DFT results

We ran ωB97M-V/SMD//B3LYP-D4 on the aqueous-phase oxidation of Si(OH)3-SiH3 (a model cluster for silicon) by HO2⁻ at the Si-Si bond (1 M etchant, +2 explicit H2O, multi-step oxidation) (remark: this method missed its lab check) and found that its gas-phase electronic part of the Gibbs energy barrier at 25 °C is 24.6 kJ/mol, its continuum solvation part of the Gibbs energy barrier at 25 °C is 8.6 kJ/mol, its zero-point part of the Gibbs energy barrier at 25 °C is -5.7 kJ/mol, its thermal enthalpy part of the Gibbs energy barrier at 25 °C is -0.2 kJ/mol and its entropic (-TΔS) part of the Gibbs energy barrier at 25 °C is 2.5 kJ/mol.

When the reaction Co(iPr-amd)2* + H* → Co(iPr-amd)* + HiPr-amd* on Al/Co-terminated CoAl(110) (HiPr-amd: N,N'-diisopropylacetamidine, iPr-amd: N,N'-diisopropylacetamidinate) is calculated with harmonic transition-state theory on r²SCAN+rVV10//rev-vdW-DF2 (remark: the same calculation in rev-vdW-DF2 missed its lab check on barriers; the energy of spin polarization is rev-vdW-DF2's; the program warned about an electronic state; may be too high, as its change with spin is borrowed; the slab's lower magnetic state isn't used), the log10 of the forward rate constant in s⁻¹ (200 °C, per site at unit coverages) is -10.7, the log10 of the forward rate constant in s⁻¹ (300 °C, per site at unit coverages) is -6.9, the log10 of the forward rate constant in s⁻¹ (400 °C, per site at unit coverages) is -4.2 and the log10 of the backward rate constant in s⁻¹ (300 °C, per site at unit coverages) is -11.4.